DFT results

PET-OMat-S (machine-learned potential) run on Ag2Tl (Cm) finished: atomic volume = 22 Å3/atom
HSE run on YRu₂P₂ (I4/mmm), lattice parameters set to ScRu₂P₂ values finished: electronic density of states near the Fermi level (within about 0.2 eV) = 0.281 states/eV per atom